Calculated properties

C1 Mo1 Ti1 (P3m1, trigonal) was studied in PET-OMat-S (machine-learned potential), where its heat of formation equals -0.51 eV/atom. Within DFT (LDA), the (11-20) surface of Zn2SeTe (P3m1) (4.1 Å film) is found to have an IP of 5.95 eV.